Calculated properties

MgCdZn2O4 (space group Pm) by DFT (r2SCAN) -> shortest distance from Mg to its first shell of neighbours 1.976 Å, longest distance from Mg to its first shell of neighbours 2.008 Å